Simulation summary

compound & space group & case & method & result \\
\hline
ordered Sr$_{0.2}$Ca$_{0.8}$O & C2/m, monoclinic & P$_{O}$ center (next to 4 Ca and 2 Sr), 1 in 15 & DFT-PBEsol & substitutional energy 7.14 eV \\
SnPtTe & Pca2$_{1}$, orthorhombic & Pt$_{Te}^{×}$ center, 24-atom cell & DFT (LDA) & DOS near E$_{F}$ (about ±0.4 eV) 0.220 states/eV per atom \\
Al$_{2}$Cu$_{4}$TiSc(110) slab & I4$_{1}$/amd, tetragonal & 6.4 Å film & DFT-PBEsol & DOS near E$_{F}$ (about ±0.2 eV) 0.607 states/eV per atom \\
W$_{3}$NbC$_{4}$ & Fmm2, orthorhombic & - & PET-OMat-S (machine-learned potential) & formation enthalpy -0.20 eV/atom \\
wolframite-type zinc tungstate & - & Ga$_{W}$ center, 1 in 4 & r2SCAN+rVV10 & net μ$_{spin}$ per cell 3 Bohr magnetons; largest on-site spin moment 0.831 Bohr magnetons \\
Ta$_{3}$CN$_{2}$ & P-6m2, hexagonal & - & DFT-r2SCAN & lattice constant a 2.972 angstrom; lattice parameter c 17.25 angstrom \\
MgCa$_{5}$TeS$_{5}$ & Cm, monoclinic & - & SevenNet-l3i5 (machine-learned potential) & mean atomic volume 24.1 Å^3/atom \\
NiPt$_{2}$Ta & Pmmn, orthorhombic & Nb$_{Ta}$ center, 1 in 8 & BEEF-vdW & DOS near E$_{F}$ (about ±0.4 eV) 0.551 states/eV per atom \\